Calculated properties

r²SCAN+rVV10 gives the Ir(111)/TmTl(111) interface a work per unit area to separate the interface into two free surfaces of 3.96 J m⁻², a shortest film–substrate distance of 2.67 Å and a work function of Ir minus that of TmTl of 2.57 eV.
r²SCAN+rVV10 gives the NaBr(100)/BaBiO3(010) interface, fit 3 a work per unit area to separate the interface into two free surfaces of 0.556 J m⁻², a shortest film–substrate distance of 2.21 Å and a dipole potential step across the interface of -0.0634 eV.
r²SCAN+rVV10 predicts that the PtSn(10-10)/LiF(100) interface (remark: this method failed a lab check: work of separation) has a work per unit area to separate the interface into two free surfaces of 0.261 J m⁻².
r²SCAN+rVV10 predicts that the NaCl(100)/PbZrO3(100) interface has a work per unit area to separate the interface into two free surfaces of 0.526 J m⁻², a shortest film–substrate distance of 2.24 Å and a dipole potential step across the interface of -0.0684 eV.